First-principles data

## Rh<sub>65</sub>N<sub>35</sub> in the amorphous state, rapidly cooled from the liquid state
PBEsol results
remark: some light atoms bonded to each other; partly a metal with trapped N2 molecules; not fully relaxed; a learned potential made the glass
minimum N–N interatomic distance: 1.12 Å
minimum N–Rh interatomic distance: 1.84 Å
minimum Rh–Rh interatomic distance: 2.51 Å

## Ta [No. 229], randomly located nitrogen interstitial defects (N_i), 12.0 for every 100 atomic sites of the perfect crystal
PBEsol results
shortest N–N distance: 2.78 Å
shortest N–Ta distance: 1.92 Å
shortest Ta–Ta distance: 2.54 Å

## amorphous Ta36Al54N10, melt-quenched
PBEsol results
remark: a learned potential made the glass
minimum N–N interatomic distance: 2.65 Å
minimum N–Ta interatomic distance: 1.95 Å
minimum N–Al interatomic distance: 1.86 Å
minimum Ta–Ta interatomic distance: 2.61 Å
minimum Ta–Al interatomic distance: 2.58 Å
minimum Al–Al interatomic distance: 2.45 Å

## Cu [No. 225], randomly located nitrogen interstitial defects (N_i), 2.9 for every 100 atomic sites of the perfect crystal
PBEsol results
shortest N–N distance: 2.74 Å
shortest N–Cu distance: 1.84 Å
shortest Cu–Cu distance: 2.43 Å

## RhAl [No. 221], randomly located nitrogen interstitial defects (N_i), 2.8 for every 100 atomic sites of the perfect crystal
PBEsol results
shortest N–N distance: 2.63 Å
shortest N–Al distance: 1.79 Å
shortest N–Rh distance: 2.01 Å
shortest Al–Al distance: 2.62 Å
shortest Al–Rh distance: 2.41 Å
shortest Rh–Rh distance: 2.79 Å

## TaC [No. 225], random substitution of carbon by nitrogen, C-site fraction 12%, overall site fraction 5.8/100
PBEsol results
shortest N–N distance: 3.01 Å
shortest N–C distance: 3.06 Å
shortest N–Ta distance: 2.18 Å
shortest C–C distance: 3.11 Å
shortest C–Ta distance: 2.14 Å
shortest Ta–Ta distance: 3.02 Å